DFT results

* single Co adatom on Co(0001) with 25% of the surface-layer atoms replaced by Au: RPBE (remark: the added element's arrangement is assumed) adatom–Co bond length (shortest) at the lowest-barrier diffusion transition state 2.18 Å, adatom height at the transition state of the easiest hop, relative to the clean surface's outermost atom 1.44 Å, Bader charge at the saddle point of the lowest-barrier hop 0.30 e, magnitude of the Hirshfeld atomic spin population N↑ − N↓ of the adatom at the easiest hop's saddle point 2.17 Bohr magnetons